First-principles data

r2SCAN+rVV10 run on pristine Pt(111), trimethoxy(propyl)silane adsorbed, slab cell with a surface area of 1.07 nm² (remark: its electronic state is in doubt) finished: adsorption energy of the intact molecule, negative when bound = -1.49 eV
optB88-vdW//r2SCAN+rVV10 run on amorphous SiO2 with 4.1 OH/nm², MoO2Cl2 adsorbed on a full inhibitor layer of benzotriazole (bound by benzotriazole + OH* → C6H4N3* + H2O; 2.1 per nm²), slab cell with a surface area of 1.45 nm² (remark: not checked against measurements; one patch of a glass that a learned potential made; the slab has a lower form) finished: adsorption energy of the intact molecule, negative when bound = -1.14 eV